Simulation summary

When a (010) surface slab of IrNiO4 (film thickness ca. 12 Å, Miller indices {110} in the underlying tetragonal lattice, S substitution at the outermost O positions) is calculated with PBEsol+DMFT, the computed electronic band gap is 0.00 eV.
When a neutral Te vacancy in CsLaSTe (space group R3m, rhombohedral) (28 atoms per supercell) is calculated with r²SCAN (remark: doubtful: the moment doesn't fit the electron count, so bands are partly filled on this k-mesh), the net magnetic moment of the simulation cell (spin only) is 1.41 μB and the max. atomic spin moment ms is 0.077 μB.
We ran HSE on a 2D sheet of TlGeF2Br (space group P21/m, monoclinic) (3-layer) and found that its ionisation energy is 6.38 eV.
We ran GGA-PBEsol on the (11-20) surface of B4 magnesium sulphide (18.1 Å thick) and found that its electron affinity (EA) is 3.17 eV.
When the (110) surface of AuCuSi (space group F-43m, cubic) (10.1 Å thick) is calculated with LDA (remark: doubtful: it includes the strain energy of another functional's geometry), the surface energy is 1.14 J/m^2.
We ran GGA-PBEsol on Tm2Pd2In (space group P4/mbm) and found that its electronic DOS in a window of about ±0.2 eV centered on the Fermi energy is 3.788 states/eV per atom, its degree of spin polarisation around EF is -86.49 % and its max. atomic spin moment ms is 1.375 μB.
When Pt substituting for Ni (site 1 of 3) in Ni5AuAgIn5 (space group Cm) (1 in 15) is calculated with HSE, the energy of substitution is -0.91 eV.
In experiments on GeAs2Te4 (R-3m), a = 4.083, c = 40.38 Å (trigonal). We ran r2SCAN+rVV10 on GeAs2Te4 (space group R-3m, rhombohedral) and found that its unit-cell edge length a is 4.085 Å and its cell length c is 40.28 Å.